Simulation summary

When Y3PuGe3 (R3c) is calculated with r²SCAN, the calculated energy gap is 0.00 eV.
When Ca6La6BiGa17O6S36 (P1) is calculated with HSE06, the calculated energy gap is 3.07 eV.